First-principles data

| compound | symmetry | case | theory | remark | E$_{rel}$ (reference: Amm2 ordering, 58% unlike pairs) [meV atom⁻¹] |
|---|---|---|---|---|---|
| TaNbN2 | Amm2 | Amm2 order with 42% unlike pairs | r2SCAN | doubtful: it includes the strain energy of another functional's geometry | -0.919 |